Calculated properties

Task: estimate the AMSET without the carriers' screening of phonons (r2SCAN's bands fitted to HSE06's, with spin-orbit coupling) result for LiRhSeS (P3m1) (temperature: 300, bands: hse06, carriers: holes, doping: 19).
Answer: p-type carrier mobility at 300 K computed with AMSET 46 cm² V⁻¹ s⁻¹, hole mobility μh at 300 K along the second-highest-mobility axis (AMSET) 53 cm² V⁻¹ s⁻¹, polar optical phonon (POP) fraction of intrinsic hole scattering at 300 K 82 %, hole POP scattering rate at 300 K (undoped crystal) 30.1 per ps, AMSET-calculated mobility at 300 K for a hole concentration of 10¹⁹ cm⁻³ 28 cm² V⁻¹ s⁻¹ and σ (p = 10¹⁹ cm⁻³, 300 K, AMSET) 44 S/cm

Task: estimate the AMSET in r2SCAN with spin-orbit coupling result for AlIBr2 (Cm, No. 8) (temperature: 300, carriers: holes, doping: 19).
Answer: p-type carrier mobility at 300 K computed with AMSET 14 cm² V⁻¹ s⁻¹ and Seebeck coefficient calculated with AMSET at 300 K and a hole concentration of 10¹⁹ cm⁻³ 351 μV K⁻¹